DFT results

With DFT-r2SCAN, we obtain for intermetallic ZrNbFe₄ (P-3m1, trigonal) an atomic volume of 14 Å³ per atom. With DFT-HSE06, we obtain for C4H10AuO2PSe2 (Iba2) a theoretical minimum vertical gap between the valence and conduction bands of 2.51 eV, a theoretical band gap in the presence of spin-orbit coupling of 2.36 eV and a theoretical smallest direct gap including spin–orbit coupling (SOC) of 2.36 eV. With r²SCAN+rVV10, we obtain for C7H20Cl3CoN4O5 (Pc) a ⟨q_Bader⟩(N) of -1.09 e, a ⟨q_Bader⟩(H) of 0.20 e, a ⟨q_Bader⟩(Co) of 1.23 e, a ⟨q_Bader⟩(C) of 0.34 e, a ⟨q_Bader⟩(O) of -1.08 e and a ⟨q_Bader⟩(Cl) of 0.70 e. With DFT-r2SCAN, we obtain for Sc4CoPt3 (I4/mmm) a PDOS(EF) of scandium 3d orbitals per eV per atom of Sc of 0.48, a PDOS(EF) of cobalt 3d orbitals per eV per atom of Co of 0.25 and a PDOS(EF) of platinum 5d orbitals per eV per atom of Pt of 0.21. With DFT-r2SCAN, we obtain for intermetallic VMo₇ (P4/mmm, tetragonal) an atomic volume of 15 Å³ per atom. Calculations on intermetallic Co₄RuAl₅ (P4/mmm, tetragonal) with DFT-r2SCAN yield a net magnetic moment μ of 0.0 μB per atom. Calculations on Rb3NbS4 (Pnma) with r²SCAN+rVV10 yield an E above hull of 0.0 meV/atom, a crystal binding energy relative to isolated atoms of 4.17 eV atom⁻¹ and a theoretical density of 3.15 g/cm3. Calculations on barium titanium telluride (BaTiTe₃) (P6₃/mmc, hexagonal) with r²SCAN+rVV10 yield a Re(ε) at 633 nm of 5.8 and an optical dielectric constant (imaginary part, 633 nm) of 7.2. With r²SCAN+U, we obtain for Ti₃GeO₇ (P2₁/m, monoclinic) a theoretical direct-gap volume deformation potential aV of 0.65 eV and a bulk modulus of elasticity of 147 GPa. With DFT-r2SCAN, we obtain for Cu3ZnTe4 (P-43m) a minimum Cu–Te interatomic distance of 2.57 angstrom and a minimum Zn–Te interatomic distance of 2.70 angstrom. Calculations on intermetallic SrInSnBi (Pmmm, orthorhombic) with r²SCAN+rVV10 yield an intensity reflection coefficient at 450 nm of 74 %, an intensity reflection coefficient at 550 nm of 75 %, an intensity reflection coefficient at 633 nm of 76 % and an intensity reflection coefficient at 650 nm of 76 %. With DFT-r2SCAN, we obtain for protactinium phosphide (PaP) (Fm-3m, cubic) an avg. Bader vol. (Pa) of 20.8 Å³ and an avg. Bader vol. (P) of 23.5 Å³. With DFT-r2SCAN, we obtain for intermetallic SrFeAl₉ (P6₃/mmc, hexagonal) an electric field gradient Vzz at Sr of -1.86 ×10²¹ V/m², a quadrupole asymmetry parameter for strontium of 0.00, an absolute value of eQV_zz/h at the strontium nucleus of 13.7 MHz, a highest nuclear quadrupole resonance frequency of strontium of 2.29 MHz, an electric field gradient Vzz at Fe of -0.88 ×10²¹ V/m² and a quadrupole asymmetry parameter for iron of 0.00. Calculations on Gd₂CuZnAs₂O₂ (P-4m2, tetragonal) with DFT-r2SCAN yield an electric field gradient Vzz at Gd of 12.6 ×10²¹ V/m², a quadrupole asymmetry parameter for gadolinium of 0.03, an absolute value of eQV_zz/h at the gadolinium nucleus of 385 MHz, a highest nuclear quadrupole resonance frequency of gadolinium of 193 MHz, an electric field gradient Vzz at Cu of 1.21 ×10²¹ V/m² and a quadrupole asymmetry parameter for copper of 0.00. Calculations on hafnium copper silicide (HfCu₃Si₂) (C2/m, monoclinic) with DFT-r2SCAN yield a density of states at the Fermi level with spin-orbit coupling of 0.24 per eV per atom and an E_coh with spin-orbit coupling of 4.82 eV atom⁻¹. With r²SCAN+rVV10, we obtain for C₁₂H₇N₃OS (Cc, monoclinic) a theoretical bandgap energy of 3.1 eV.